| crystal | case | theory | remark | infrared intensity per cell for polarization perpendicular to the surface [km/mol] |
|---|---|---|---|---|
| α-cristobalite SiO2(101) with a single-silanol density of 4.9 nm⁻² | band of the O-H stretch of weakly hydrogen-bonded OH bonded to Si (one mode per cell) at the reacting site after the step O-H* + Hf(OiPr)4 → O-Hf(OiPr)3* + iPrOH, 1.6 nm² surface cell | r2SCAN+rVV10 | not checked against measurements; the product may have lower forms | 10 |